We ran TASK on interstitial H near the interface of SiO2 on Si0.75Ge0.25(001) strained to Si (2.0 Å into the amorphous SiO2 from interface 2, bonded to 1 O at charge +1, bonded to 1 H at charge -1) (remark: one site in one model; a metastable level in HSE06; the defect moves or rebonds away from this site; the same calculation in HSE06 missed its lab check) and found that its transition level above valence band of Si0.75Ge0.25 (+1/0) is 0.03 eV.

We ran HISS on a Si dangling bond (backed by two Si and one Ge) with N in place of the Si near the interface of HfO2/SiO2 on Si0.75Ge0.25(001) strained to Si (0.5 Å beneath interface 1 in Si$_{0.75}$Ge$_{0.25}$, upper (001) Si$_{0.75}$Ge$_{0.25}$–SiO$_2$ interface) (remark: one site in one model; one charge is only metastable; the same calculation in HSE06 missed its lab check) and found that its transition level above valence band of Si0.75Ge0.25 (0/-1) is 1.26 eV and its transition level above valence band of Si0.75Ge0.25 (-1/-2) is 1.39 eV.

We ran HISS on interstitial H near the interface of Si$_{0.75}$Ge$_{0.25}$ on Si(001) with the Si$_{0.75}$Ge$_{0.25}$ coherently strained (in the Si$_{0.75}$Ge$_{0.25}$, 4.1 Å from interface 1, relaxed at charge +1 with bonds to 1 Ge + 1 Si and at charge -1 with bonds to 1 Si) (remark: one site in one model; a metastable level in HSE06; the same calculation in HSE06 missed its lab check) and found that its transition level above valence band of Si0.75Ge0.25 (+1/0) is 0.90 eV and its transition level above valence band of Si0.75Ge0.25 (0/-1) is 0.52 eV.